Simulation summary

[PBEsol+SOC] Ca2TiO4 (space group Fddd), neutral Ti vacancy, 28-atom cell (remark: doubtful: the run may have ended in a false, metastable or unconverged electronic or spin state): cell spin magnetic moment = 4 μB, largest single-site spin moment (m_max) = 0.787 μB
[optB88-vdW] ordered Ga0.75Al0.25P0.5As0.5 (space group Fmm2, orthorhombic), neutral As vacancy, relative to the pure elements, supercell of 32 atoms (remark: doubtful: it includes the strain energy of another functional's geometry): formation enthalpy = 3.02 eV
[HISS] Au2Ag3Zn6, (001)-oriented film, ca. 10 Å thick, in the ordered crystal's own setting (remark: doubtful): E_vac − EF = 4.55 eV
[r2SCAN] ordered Y4CSe0.5S1.5 (space group C2/m, monoclinic): V/N = 23.2 Å³ per atom
[HISS] Mg3Lu2ScN3O3 (space group C2/m, monoclinic): K0 = 184 GPa
[r2SCAN] Cu2CdSiS2Te2 (space group Fmm2, orthorhombic), (110) slab, 14.4 Å thick film: surface energy per unit area = 0.42 J/m2
[HSE06+D3] Sr2SI2 (space group C2/m, monoclinic): computed bandgap = 3.99 eV
[evGW@r2SCAN] ordered W0.25Mo0.75S1.5Se0.5 (space group Imm2, orthorhombic), neutral S-on-Se antisite, cell size N_atoms = 24: computed widest band gap in the vicinity of the Fermi level = 1.297 eV, computed gap between the highest occupied and lowest unoccupied levels = 1.297 eV
[HSE06] TiMo6Al (space group C2/m, monoclinic), neutral C interstitial defect, cell size N_atoms = 24: DOS within ~0.4 eV of EF = 0.493 states/eV per atom
[PBEsol] MgPt2 (space group I4_1/amd, tetragonal), Zn-for-Mg substitution, 1 out of 8: substitution energy E_sub = 0.76 eV
[PBEsol+U+SOC] Cs2CdNiF6 (space group Fm-3m) (remark: not the ground state): largest single-site spin moment (m_max) = 1.857 μB, magnitude of the largest atomic orbital magnetic moment = 0.204 μB
[HSE06] ZnGa2Te4 (space group I-42m): computed bandgap = 1.13 eV; vs experiment: ZnGa2Te4 (defect chalcopyrite (uncertain)): band gap 1.35 eV (298 K)
[r2SCAN] La2PdAs2 (space group P63/mmc), neutral As-on-Pd antisite, 30-atom cell: DOS within ~0.4 eV of EF = 0.257 states/eV per atom
[r2SCAN] BeZnSiGeAs4 (space group C2): mean Si–neighbor distance (4 nearest neighbors) = 2.371 Å, mean Ge–neighbor distance (4 nearest neighbors) = 2.434 Å
[r2SCAN+D3(BJ)] ordered GaSe0.5S0.5 (space group R3m, rhombohedral), atomically thin sheet, 1 layer thick (remark: doubtful): valence band maximum below the vacuum level = 6.35 eV
[PBEsol] Cr2InTe4 (space group I4_1/amd, tetragonal), Ni-for-Cr substitution, 1 out of 8 (remark: doubtful): substitution energy E_sub = -0.02 eV